Computed values

monoclinic Mg5Zn2O7 (C2/m, monoclinic) was studied in r²SCAN, where its length of lattice vector a equals 9.457 angstrom, its cell parameter along the b axis equals 4.221 angstrom, its unit-cell parameter c equals 6.672 angstrom, its mass per unit volume equals 4.588 g/cc, its mean NN distance equals 2.098 angstrom and its β angle of the conventional unit cell equals 98.03 °.